amorphous InGaZnO4, Zn atom (neighbours O at 1.90, 1.97, 1.97 and 2.02 Å; nearest metal Ga at 2.97 Å), defect-free, quenched sample 6 / DFT-r2SCAN (remark: not checked against measurements; a learned potential made the glass) / initial-state Zn 1s core-level binding energy shift relative to the Zn average in the defect-free film -0.49 eV